1. BiNb3(PO4)6 (space group R3): DFT (r2SCAN) largest ω_LO among the polar modes 1252 1/cm
2. cubic Ti4ON3 (space group Pm-3m): DFT (r2SCAN) maximum phonon frequency 585 1/cm, ⟨ω_ph⟩ 361 1/cm, Debye temperature Θ_D based on the mean phonon frequency ⟨ω⟩ 693 K, largest phonon band gap 167 1/cm, vibrational zero-point energy 67.2 meV atom⁻¹, isochoric specific heat capacity (298 K) 0.611 J/g·K
3. Sb2Te2S (space group R-3m): r2SCAN+rVV10 Sb root mean square displacement (1D RMSD) at 298 K 0.124 Å, Te root mean square displacement (1D RMSD) at 298 K 0.112 Å, S root mean square displacement (1D RMSD) at 298 K 0.135 Å
4. monoclinic Be2Ge2AsP3 (space group C2), absolute temperature 600 K: DFT (r2SCAN) third- to second-order force ratio F_3/F_2 in percent at classical thermal displacements 21, percent of heat-carrying phonon scattering due to four-phonon processes 11, percentage contribution of tunneling to thermal conductivity 0.00